{"compound": "P substituting for Ti at the coincidence interface of C54 TiSi2(001) with Si-terminated 3C-SiC(111)", "system": "most stable site, one solute atom per 0.59 nm², matched at 3:7 surface cells, rotated by 10.7°, SiC strained by 1.6% and 1%, with a the shortest axis and c the longest", "method": "r2SCAN", "remark": "an idealized interface, with no sites tried inside the SiC; the two sides sheared, so it depends on the coverage", "shortest P-Si distance from the solute [Å]": 2.23, "shortest P-Ti distance from the solute [Å]": 2.71, "Bader charge on the P solute atom [e]": -1.47, "Hirshfeld magnetic moment of the P solute [μ_B]": 0.00, "Voronoi volume VV of solute P [Å^3]": 15.3}